Computed values

r²SCAN predicts that AgGa3As2S2 (P-4m2) has a hole effective mass mh* harmonically averaged over directions of 0.213 m₀.

LDA (VWN) predicts that ScPdP (F-43m) has a hole effective mass mh* harmonically averaged over directions of 0.239 m₀.

r²SCAN predicts that MgPb4S3Se2 (I4mm) has a hole effective mass mh* harmonically averaged over directions of 0.288 m₀.

SCAN+rVV10 gives CdKSbBr6 (P312) (remark: doubtful) a hole effective mass mh* harmonically averaged over directions of 4.561 m₀.

r²SCAN predicts that CdAlBiTe (R3m) has a hole effective mass mh* harmonically averaged over directions of 0.063 m₀.

WC predicts that Zn2CaPBr3 (Pm) (remark: doubtful) has a hole effective mass mh* harmonically averaged over directions of 2.194 m₀.

GGA-PBEsol gives Sc2Ba2O5 (C2/m) (remark: doubtful: two programs disagree under PBEsol) a hole effective mass mh* harmonically averaged over directions of 1.928 m₀.

GGA-PBEsol predicts that ordered In0.2Ga0.6Al0.2P (Cm) has a hole effective mass mh* harmonically averaged over directions of 0.386 m₀, a G_Hill of 46.19 GPa, a Young's modulus E in the Hill approximation of 116.4 GPa, a highest Γ-point phonon frequency of the simulation cell of 433.0 cm-1, an enthalpy of mixing ΔH_mix from the Imm2 end members Ga4AlP5 and In4AlP5 of 9.914 meV/atom and a Voigt-Reuss-Hill Poisson ratio ν_VRH of 0.260.

GGA-PBEsol predicts that RhAgNa2Cl6 (R3) (remark: doubtful) has a hole effective mass mh* harmonically averaged over directions of 4.282 m₀.

GGA-PBEsol predicts that BaZnPH (P3m1) has a hole effective mass mh* harmonically averaged over directions of 1.250 m₀, a G_Hill of 40.76 GPa, a Young's modulus E in the Hill approximation of 99.11 GPa, an elastic modulus C11 of 131.8 GPa and an elastic modulus C12 of 35.24 GPa.

GGA-PBEsol gives ZnGa2Se3S (Cm) a hole effective mass mh* harmonically averaged over directions of 0.290 m₀, a G_Hill of 27.06 GPa, a Young's modulus E in the Hill approximation of 67.88 GPa, a highest Γ-point phonon frequency of the simulation cell of 320.4 cm-1, an enthalpy of mixing ΔH_mix from the I-42m end members ZnGa2Se4 and ZnGa2S4 of 4.010 meV/atom and a Voigt-Reuss-Hill Poisson ratio ν_VRH of 0.254.

SG4 gives MgHgZn3S5 (R3m) a hole effective mass mh* harmonically averaged over directions of 0.470 m₀.